## a-Al₂O₃ (7.2 F/nm²), Cl atom (bonded to Zr, and to Al of the surface) of intact adsorbed ZrCl4, coverage 0.90 × 10¹⁴ cm⁻²
HSE06 ΔSCF on r²SCAN+rVV10 geometries results
remark: its lab check passed, but had no case like this; one small patch, and a learned potential made the glass; the surface is metastable, as it has a lower form; a bond of the surface opens
binding energy Eb of the chlorine 2p3/2 level with respect to the vacuum level of the surface without adsorbates (calibrated to one measured line): 205.62 eV

## NO adsorbed on bare monoclinic ZrO2(-111), coverage 0.75 per nm², intact
RPBE-D3//r²SCAN+rVV10 results
remark: not checked against measurements
adsorption energy E_ads (negative = exothermic): -0.35 eV

## gas-phase conversion of ZrCl₄ to Zr(OOH)Cl₃ via protonolysis by H₂O₂ with release of HCl
transition-state theory with Eckart tunneling on PBE0-D3(BJ)//ωB97X-D3(BJ) results
remark: the same calculation in ωB97M-V missed its lab check on rates
log10 k at 100 °C (high-pressure limit, k in cm³ molecule⁻¹ s⁻¹): -14.4
log10 k at 200 °C (high-pressure limit, k in cm³ molecule⁻¹ s⁻¹): -14.3
log10 k at 300 °C (high-pressure limit, k in cm³ molecule⁻¹ s⁻¹): -14.2
log10 k at 400 °C (high-pressure limit, k in cm³ molecule⁻¹ s⁻¹): -14.1

## gaseous Re(NMe2), name: (dimethylamido)rhenium
B2GP-PLYP-D3(BJ)//ωB97X-D3(BJ) results
remark: not checked against measurements; a ground state's spin is unsure
AIE: 6.76 eV

## amorphous InGaZnO₄ with a low mass density of 4.75 g cm⁻³, O atom (bonded to 1 Ga and 2 Zn; 3.27 Å from the defect) at an O vacancy holding one H (charge -1; as H on metal; the missing O was bonded to 1 In and 3 Zn; nearest metals Zn at 1.7 Å, In at 2.0 Å, Zn at 2.3 Å, Zn at 3.1 Å and Zn at 3.2 Å)
DFT-r2SCAN results
remark: not checked against measurements; a learned potential made the glass; it may ionize in a larger cell; metals trap two of the electrons, and in HSE06 such forms are almost never as stable as charge +1; without the cell's charged background, about 0.2 eV higher per unit of positive charge; with the core hole its sign may differ
O 1s XPS binding energy shift (initial-state approximation) referenced to the mean of all O sites in the defect-free film: 0.05 eV
initial-state O 1s core-level binding energy shift relative to the same atom in the defect-free structure: 0.18 eV

## wurtzite AlN with Mg on 4.17% of the cation sites and Zr on 4.17% of the cation sites, stress-free, one quasi-random Al44Mg2Zr2N48 cell, single domain
DFT (LDA) results
remark: not checked against measurements
piezoelectric tensor component e33: 1.88 C/m2
piezoelectric tensor component e31: -0.70 C/m2
piezoelectric tensor component e15: -0.36 C/m2
e31,f: -1.39 C/m2

## surface decomposition of TaCl₃* to TaCl₂* + Cl* on the Si termination of TaSi₂(101̄2)
harmonic transition-state theory on optB88-vdW//rev-vdW-DF2 results
remark: the same calculation in rev-vdW-DF2 missed its lab check on barriers; the surface itself rearranges; the saddle is mainly another motion than the bond's breaking
log10 of the forward rate constant in s⁻¹ at 200 °C: 8.2
log10 of the forward rate constant in s⁻¹ at 300 °C: 9.0
log10 of the forward rate constant in s⁻¹ at 400 °C: 9.6

## one Cr atom on free-standing monolayer 1H-MoS2 with a 21.8° tilt boundary of pentagons and heptagons, with Mo-Mo bonds
r²SCAN+rVV10 results
remark: this method missed its lab check
maximum binding energy over all sites, relative to the free atom (positive = bound): 3.37 eV
ETS − E_free atom for penetration through the sheet: -2.44 eV
energy change on moving one Cr atom from the bulk to its most stable site: 0.38 eV
relative energy of the pass-through transition state (zero: Cr atom in its bulk): 1.31 eV
energy at the most stable site relative to an adatom on the pristine sheet: -2.00 eV
saddle-point energy for permeation through the sheet, relative to an adatom on the pristine sheet: -1.07 eV

## C (carbon) (space group Fd3̄m), Hᵢ–Mg_{C} pair, charge +1, Cs but nearly C3v symmetry, local vibrational mode: the only one, mainly a stretch of C-H
DFT-r2SCAN results
remark: rough, as the stretch pulls hard on its neighbours
harmonic vibrational frequency: 4116 cm^-1
harmonic frequency with the defect's H replaced by D: 2987 cm^-1
harmonic frequency with ¹³C replacing one ¹²C atom 1.01 Å from the defect's H: 4108 cm^-1

## the gas-phase dissociative ionization e⁻ + AlH(iBu) → Al(iBu) + H⁺ + 2 e⁻
B2GP-PLYP-D3(BJ)//ωB97X-D3(BJ) results
remark: not checked against measurements
thermochemical threshold Eth(0 K): 15.58 eV

## a-Ga-Zn-O (cation ratio Ga:Zn = 1:5), O atom (bonded to 1 Ga and 2 Zn at 1.83 to 2.00 Å), sample 2, generated by quenching, no defect introduced
DFT-r2SCAN results
remark: such values missed their lab check; a learned potential made the glass
electric quadrupole coupling constant C_Q of the O-17 nucleus: 4.93 MHz
electric field gradient asymmetry parameter: 0.66

## free pair of neutral rubidium and tungsten atoms, lowest state found, E(AB) − E(A) − E(B)
scalar-relativistic r²SCAN results
remark: not checked against measurements; lacks spin-orbit coupling, which matters here
pair potential V(r) at r = 1.8 Å: 8.930 eV
pair potential V(r) at r = 2 Å: 4.013 eV
pair potential V(r) at r = 2.2 Å: 1.718 eV
pair potential V(r) at r = 2.4 Å: 0.523 eV
pair potential V(r) at r = 2.6 Å: -0.166 eV
pair potential V(r) at r = 2.8 Å: -0.563 eV

## rocksalt MgO with 1 Mg replaced by Be in a supercell of 16 formula units, (001) film clamped to the lattice of TiN, space group Cm, pseudocubic axes a ≤ b
DFT-PBEsol results
remark: the same calculation in r2SCAN+rVV10 missed its lab check; r2SCAN+rVV10 missed a lab check of how strain shifts anatase's soft mode
soft-mode wavenumber along a: 372 cm^-1
soft TO mode frequency for E ∥ b: 372 cm^-1
soft TO mode frequency for E ∥ c: 372 cm^-1
fraction of the a-axis ionic permittivity due to the soft mode: 0.14
soft-mode fraction of the ionic dielectric tensor component ε_ion,bb: 0.14
soft-mode fraction of the ionic dielectric constant along c: 0.13

## the gas-phase dissociation MoCl⁺ → Mo + Cl⁺
ωB97M-V//ωB97X-D3(BJ) results
remark: not checked against measurements
ΔE of dissociation at 0 K: 8.84 eV

## amorphous Ta2O5 with 4.7 OH per nm², reaction MoCl5 → MoCl4* + Cl* at a full inhibitor layer of aniline (bound by aniline + OH* → C6H6N* + H2O; 3.9 per nm²), less one molecule per cell,, 1.27 nm² cell
r²SCAN+rVV10 results
remark: not checked against measurements; an unconfirmed saddle; one patch of a glass that a learned potential made; the adsorbed precursor is ionized, so this holds only at about one per cell; the slab has a lower form
activation energy from the adsorbed state: 0.67 eV

## gas-phase dissociative electron attachment e⁻ + SiH2Et2 → SiH2Et⁻ + C2H5
r²SCAN-D4//ωB97X-D3(BJ) results
remark: not checked against measurements
thermochemical threshold Eth(0 K): 2.22 eV